B20 cobalt monosilicide (space group P2<sub>1</sub>3); first-order quasi-harmonic phonons in HSE06 (with r²SCAN's k-mesh correction); V(300 K) from first-order QHA with HSE06: 10.48 Å³ per atom; fraction of the positive contribution to thermal expansion canceled by modes with negative Grüneisen parameters at 300 K (HSE06): 0.00 %
Mg<sub>3</sub>Se<sub>4</sub>Zn (space group P-43m); first-order quasi-harmonic phonons in HSE06 (with r²SCAN's k-mesh correction); V(300 K) from first-order QHA with HSE06: 25.77 Å³ per atom; fraction of the positive contribution to thermal expansion canceled by modes with negative Grüneisen parameters at 300 K (HSE06): 29 %
Sc2NiGa8 (space group P4/mmm); first-order quasi-harmonic phonons in HSE06 (with r²SCAN's k-mesh correction); V(300 K) from first-order QHA with HSE06: 16.74 Å³ per atom; fraction of the positive contribution to thermal expansion canceled by modes with negative Grüneisen parameters at 300 K (HSE06): 0.00 %
GaMg<sub>2</sub>N<sub>4</sub>P (space group Pmn2<sub>1</sub>); first-order quasi-harmonic phonons in HSE06 (with r²SCAN's k-mesh correction); V(300 K) from first-order QHA with HSE06: 11.06 Å³ per atom; fraction of the positive contribution to thermal expansion canceled by modes with negative Grüneisen parameters at 300 K (HSE06): 0.00 %
O<sub>4</sub>Sc<sub>2</sub>Zn (space group Fd-3m); first-order quasi-harmonic phonons in HSE06 (with r²SCAN's k-mesh correction); V(300 K) from first-order QHA with HSE06: 12.03 Å³ per atom; fraction of the positive contribution to thermal expansion canceled by modes with negative Grüneisen parameters at 300 K (HSE06): 4 %